Simulation summary

Formula; Symmetry; Case; Functional; Remark; Result
InGaZnO4; P2/m; Al on Ga's site next to interstitial O, Ga and Zn ordered in rows, charge +2, C1 symmetry, atom: the defect's Al, with 5 O as neighbours; r2SCAN; -; "on-site force constant along the stiffest axis (all other atoms fixed) 31.2 eV/Å²; on-site force constant along the intermediate principal axis (all other atoms fixed) 22.2 eV/Å²; smallest eigenvalue of the on-site force-constant matrix with all other atoms held fixed 18.8 eV/Å²"
Ti2AlN; P63/mmc; H at an interstitial site, H at its most stable position, relative to H2 gas; r2SCAN+rVV10 on rescaled r2SCAN geometries; not checked against measurements; "solution energy without ZPE correction -0.01 eV; ΔE_sol (with r2SCAN ZPE correction) 0.04 eV"
HN(CH3)2* dissociation to CH3NHCH2* + H* at the (111) surface of copper; -; -; harmonic transition-state theory on RPBE//rev-vdW-DF2; -; "log10(k_f/s⁻¹) at 200 °C 1.8; log10(k_f/s⁻¹) at 300 °C 3.9; log10(k_f/s⁻¹) at 400 °C 5.3; log10 of the reverse reaction rate per site in s⁻¹ at unit coverages and 300 °C 12.0; log10 of the reactive sticking probability at 300 °C -13.0"
ZnEt2 adsorbed on bare monoclinic HfO2(001); -; intact molecule, surface coverage 0.95 nm^-2; HSE06-D3//r2SCAN+rVV10; "not checked against measurements; the surface is metastable, as it has a lower form"; E_ad (negative values indicate attraction to the surface) -1.97 eV
gaseous ZrCp(OH)3; -; name: (cyclopentadienyl)trihydroxozirconium; ωB97X-D3(BJ); -; "Hirshfeld charge of the zirconium atom 0.71 e; Hirshfeld charge on the Cp ligand -0.03 e; charge on each hydroxyl ligand (Hirshfeld) -0.23 e"
In2O3 in the amorphous state; -; O atom (bonded to 4 In at 2.09 to 2.16 Å), defect-free, melt-quenched sample 4; HSE06 on r2SCAN geometries; "such values missed their lab check; a learned potential made the glass"; ¹⁷O NMR quadrupolar coupling parameter C_Q 1.63 MHz
polar orthorhombic (Pca21) Hf0.5Zr0.5O2 with Sr on 3.12% of the cation sites and compensating vacancies on 1.56% of the O sites; -; stress-free, one quasi-random Zr16Hf15SrO63 cell, uniform polarization reversal through the tetragonal structure; r2SCAN+rVV10; -; "V_TS per cation 33.88 Å3; calculated band gap E_g (at the transition state) 4.30 eV"
lone molybdenum adatom at a close-packed step on Mo(110) whose edge has tungsten in every second site; -; -; RPBE; "the same calculation in r2SCAN+rVV10 missed its lab check on metal adatoms; the added element's arrangement is assumed"; ΔE_ads at the bottom of the step, from the free atom (negative for exothermic adsorption) -5.254 eV
clean (001) surface of monoclinic WO3; -; ordered monolayer of the phosphonic acid C11H25O3P (R-PO(OH)2 → RPO3H* + H*, R = undecyl, H* on a surface anion), 1-molecule cell, 1.84 molecules/nm²; BEEF-vdW on rev-vdW-DF2 geometries; "not checked against measurements; protons moved, so the layer isn't quite the equation's product"; average reaction energy per adsorbate (uncoated surface and gas as reference, negative = favourable) -2.21 eV
Si3N4 on polar Al0.25Ga0.75N surfaces; -; "N atom (bonded to 1 H at 1.02 Å, 1 Al at 1.92 Å and 2 Ga at 1.94 to 1.97 Å; 3.5 Å from the defect's centre; 0.8 Å into the Al0.25Ga0.75N from the interface at the N face (000-1) of Al0.25Ga0.75N) at an N vacancy (charge +3; 2.3 Å into the amorphous Si3N4 from the interface at the N face (000-1) of Al0.25Ga0.75N) in a stack"; PBEsol ΔSCF on HSE06 geometries; "atoms' shifts narrowly missed their lab check; one small model of the interface; includes a wider rearrangement of the stack"; "ΔE_B(N 1s) relative to the same atom in the defect-free system 0.73 eV; contribution of initial-state effects to the nitrogen 1s XPS shift compared with the same atom without the defect 0.70 eV; final-state component of the N 1s CLS vs. the same atom in the defect-free cell 0.03 eV"
bond-breaking step that turns adsorbed AlHCl2 into adsorbed AlCl2 plus hydrogen adatom on Al/Ir-terminated IrAl(110); -; -; rev-vdW-DF2; -; "Al-H separation at the saddle point for the dissociating bond 3.07 Å; abs(ν_imag) at the TS, rigid slab 144 cm-1; net Bader charge on the adsorbate in the activated complex 0.33 e; ZPE(TS) − ZPE(reactant state) -0.07 eV"
gaseous In(NMe2)⁻; -; doublet, anion of: (dimethylamido)indium; ωB97X-D3(BJ); more diffuse functions might bind the anion more; ZPE 2.171 eV
Ta; Im-3m; Au on Ta's site at the top of the slip by 1/2[1-11] on (110); r2SCAN; -; "Q_Bader(Au), site nearest the fault plane -1.61 e; shortest interatomic distance from Au at the site adjacent to the fault plane (closest site) 2.821 Å; Q_Bader(Au), far from the fault -1.64 e; distance between Au and its closest neighboring atom, far from the fault 2.902 Å; relaxation volume Ω_rel in the bulk-like region distant from the fault -1.9 Å3"
CH3I on the Al/Sc-terminated (111) surface of Al3Sc; -; -; r2SCAN+rVV10//rev-vdW-DF2; the same calculation in rev-vdW-DF2 missed its lab check on binding energies; "harmonic Gibbs free energy of adsorption at 10 Pa and 200 °C 0.32 eV; harmonic Gibbs free energy of adsorption at 10 Pa and 300 °C 0.54 eV; harmonic Gibbs free energy of adsorption at 10 Pa and 400 °C 0.75 eV"
α-cristobalite SiO2(101) with 4.9 single silanols per nm²; -; "Cl atom (in BCl2; bonded to B; one of 2 alike) of the adsorbed product of the step O-H* + BCl3 → O-BCl2* + HCl, coverage 0.61 per nm²"; HSE06 ΔSCF on r2SCAN+rVV10 geometries; "not checked against measurements; the product may have lower forms"; Cl 2p3/2 binding energy shift relative to Cl bonded to B in gas-phase BCl3 -0.95 eV
H at an interstitial site in amorphous Ga-Zn oxide (Ga:Zn = 1:1 at. ratio); -; 162-atom model no. 8; r2SCAN + transition-state theory; "a learned potential made the glass; not checked against measurements"; "ratio of proton to deuteron diffusivity at 100 °C 2.5; ratio of proton to deuteron diffusivity at 200 °C 1.8; ratio of proton to deuteron diffusivity at 300 °C 1.6; ratio of proton to deuteron diffusivity at 400 °C 1.4"
Ni(CO)3 adsorbed on Ni/Si-terminated NiSi(111) precovered with 5.2 Si per nm²; -; 1.16 nm² cell; RPBE//rev-vdW-DF2; the same calculation in rev-vdW-DF2 missed its lab check on clean surfaces; formation energy taking Ni(s), CH4(g), H2O(g) and H2(g) as the reference states 5.81 eV
amorphous mixed oxide of indium, gallium and zinc in the atomic proportions 3:1:1; -; "In atom (neighbours O at 2.02, 2.11, 2.13, 2.17 and 2.45 Å; nearest metal In at 3.24 Å; 4.25 Å from the defect) at an O vacancy (charge +1; the missing O was bonded to 2 In and 1 Ga; nearest metals Ga at 1.9 Å, In at 2.2 Å, In at 2.6 Å, In at 3.5 Å and In at 3.7 Å)"; LAK on r2SCAN geometries; "a learned potential made the glass; it may ionize in a larger cell; this form is never the stable one in HSE06"; "atomic s spin population ρ_s in the PAW sphere 0.012 electrons; p-electron spin moment of the atom within its PAW sphere 0.005 electrons; d-projected spin population within the atomic PAW sphere 0.001 electrons"
wurtzite AlN with a B cation site fraction of 25% and every dopant column along c fully occupied; -; homogeneous ferroelectric switching via the layered hexagonal (h-BN-like) state, Al36B12N48 supercell, zero external stress; LDA; -; P_s along c (ΔP/2) 146.6 μC cm⁻²
the aqueous cleavage of the Hf-O bond of Hf(OH)3-OTi(OH)3 (a cluster model of doped or mixed HfO2) by acid hydrolysis with H3O⁺; -; 3 further explicit waters, etchant at 1 mol/L, hydrolysis; PBE0-D3(BJ)/SMD//B3LYP-D4; "this method missed its lab check; the metal has fewer neighbors than in many solids, so may react far more easily than its film; the metal may hold too few waters; ωB97M-V's barriers on metals are below measured ones; forms with a further bridge, which can be much lower, were left out"; "activation free energy at 25 °C (largest rise from the reactants or any earlier minimum) 68.5 kJ mol⁻¹; log10 of the per-bond transition state theory rate in s⁻¹ at 25 °C in 1 M etchant 0.8"
elementary step *HCl + *O → *OH + *Cl on the Si-terminated (011) surface of IrSi (lattice parameters b < a < c); -; -; optB88-vdW//rev-vdW-DF2; the same calculation in rev-vdW-DF2 missed its lab check; ΔE‡ from the separately adsorbed reactants 0.14 eV
bare TiN(100) versus amorphous SiO2 with 4.1 OH per nm²; -; "initial uptake of (benzene)(1,3-cyclohexadiene)ruthenium after the inhibitor butanethiol (100 Pa; a layer with a one-molecule gap in each cell wherever it stays), precursor at 10 Pa"; transition-state theory on r2SCAN+rVV10 (no better than guessing on published processes); "this method missed its lab check on sticking probabilities; first steps on ideal surfaces, not a film's selectivity; one patch of a glass that a learned potential made; the limits are for a further step that takes 1 s or no time; the slab has a lower form; this approach missed its lab check on selectivity; uptake on SiO2 may be too low; uptake on TiN(100) is rough"; "lower limit of lg(r_TiN(100)/r_SiO2) at 150 °C -45.1; lower limit of lg(r_TiN(100)/r_SiO2) at 250 °C -36.4; lower limit of lg(r_TiN(100)/r_SiO2) at 350 °C -30.4; upper limit of the base-10 logarithm of the uptake rate on TiN(100) relative to SiO2 at 150 °C -42.4; upper limit of the base-10 logarithm of the uptake rate on TiN(100) relative to SiO2 at 250 °C -31.6; upper limit of the base-10 logarithm of the uptake rate on TiN(100) relative to SiO2 at 350 °C -24.2"
Al substituting for Si at the coincidence interface of B20 CoSi(001) with O-terminated α-quartz SiO2(0001); -; most stable site, one solute atom per 1.54 nm², matched at 8:7 surface cells, rotated by 0°, SiO2 strained by 2.9% and 1.8%; r2SCAN; "an idealized interface, with no sites tried inside the SiO2; the partner has distorted; the host has moments that may be an artifact; the interface was relaxed in a higher electronic state"; "closest Al-O separation at the solute atom 1.70 Å; net Bader charge of the Al solute 2.33 e; local magnetic moment of the Al solute from Hirshfeld analysis 0.01 μ_B; Voronoi cell volume of the Al solute 12.5 Å3"
an isolated pair of neutral B and Al atoms; -; lowest electronic state found, relative to the separate atoms; scalar-relativistic PBE0; not checked against measurements; "pair interaction energy at an interatomic distance of 0.3 Å 746.1 eV; pair interaction energy at an interatomic distance of 0.35 Å 531.9 eV; pair interaction energy at an interatomic distance of 0.4 Å 384.3 eV; pair interaction energy at an interatomic distance of 0.45 Å 281.5 eV; pair interaction energy at an interatomic distance of 0.5 Å 209.4 eV; pair interaction energy at an interatomic distance of 0.6 Å 121.7 eV"